formula; symmetry; case; method; remark; result
Fe2P2U; #129; +1.5% biaxial strain parallel to (001); MACE-MPA-0 (machine-learned potential); without LO-TO splitting; top zone-centre optical mode 360 1/cm
Ag3AlCo4; #8; -; MACE-MPA-0 (machine-learned potential); -; volume 14.0 Å^3/atom